Simulation summary

r2SCAN run on UPm2Ca3N6 (C2/m) finished: Pm 5d orbital occupancy per atom = 1.6, occupied Pm 5d band centre relative to the VBM = -1.71 eV, U 6d orbital occupancy per atom = 2.0, occupied U 6d band centre relative to the VBM = -2.25 eV, U 5f orbital occupancy per atom = 2.6, occupied U 5f band centre relative to the VBM = -0.98 eV
r2SCAN run on MnV8 (I4/mmm) finished: V 3d orbital occupancy per atom = 4.0, occupied V 3d band centre relative to EF = -1.43 eV, Mn 3d orbital occupancy per atom = 5.9, occupied Mn 3d band centre relative to EF = -1.84 eV
r2SCAN run on LuCsP2O7 (P2_1/c) finished: Cs 5p orbital occupancy per atom = 6.0, occupied Cs 5p band centre relative to the VBM = -6.02 eV, Lu 5d orbital occupancy per atom = 1.2, occupied Lu 5d band centre relative to the VBM = -3.50 eV, Lu 4f orbital occupancy per atom = 14, occupied Lu 4f band centre relative to the VBM = -1.33 eV
r2SCAN+rVV10 run on CsK2CuS2 (Pnnm) finished: S 3p orbital occupancy per atom = 5.3, occupied S 3p band centre relative to the VBM = -1.65 eV
r2SCAN run on Ga3V2Ti4C3 (C2/c) finished: Ti 3d orbital occupancy per atom = 2.8, occupied Ti 3d band centre relative to EF = -2.49 eV, V 3d orbital occupancy per atom = 3.8, occupied V 3d band centre relative to EF = -2.46 eV, Ga 4s orbital occupancy per atom = 1.2, occupied Ga 4s band centre relative to EF = -6.19 eV
r2SCAN run on CaNiPt (Imma) finished: Ni 3d orbital occupancy per atom = 9.0, occupied Ni 3d band centre relative to EF = -1.51 eV, Pt 5d orbital occupancy per atom = 9.2, occupied Pt 5d band centre relative to EF = -3.58 eV
r2SCAN run on In2PdIrMg4 (P-6m2) finished: In 5p orbital occupancy per atom = 2.8, occupied In 5p band centre relative to EF = -2.79 eV
r2SCAN run on MnLaS3 (Pnma) finished: La 5d orbital occupancy per atom = 1.8, La 4f orbital occupancy per atom = 0.2, occupied La 4f band centre relative to EF = -2.22 eV, Mn 3d orbital occupancy per atom = 5.2, occupied Mn 3d band centre relative to EF = -3.50 eV, S 3p orbital occupancy per atom = 4.7